DFT results

When Al4AsSb3 [I-42m] is calculated with PBEsol+D3, the average volume per atom is 28 Å³/atom.